α-Al₂O₃ (0001) (hydroxylated, bridging OH: 15.3 nm⁻²), Si atom (in Cl5Si2; bonded to 3 Cl and Si) of the adsorbed product of the step O-H* + Si2Cl6 → O-Si(SiCl3)Cl2* + HCl (SiCl3 = trichlorosilyl), coverage 0.73 × 10¹⁴ cm⁻² / PBEsol ΔSCF on r2SCAN+rVV10 geometries (remark: its lab check passed, but had no case like this; the product may have lower forms) / Si 2p3/2 BE (vs. E_vac of the adsorbate-free surface, one-point calibration to experiment) 105.87 eV
beta-Si₃N₄ (0001) (clean surface), surface Si atom (bonded to 3 N, and to F of the adsorbate; 0.2 Å below the adsorbate-free surface's top heavy atom; one of 3 alike) beside reacted WF6 (split into F4W (on N and Si) and 2 × F (on Si)), coverage 0.67 × 10¹⁴ cm⁻² / PBEsol ΔSCF on r2SCAN+rVV10 geometries (remark: its lab check passed, but had no case like this; the surface is metastable, as it has a lower form; other products may be lower) / Si 2p3/2 BE (vs. E_vac of the adsorbate-free surface, one-point calibration to experiment) 107.28 eV / XPS chemical shift of Si 2p3/2 from the substrate component 0.56 eV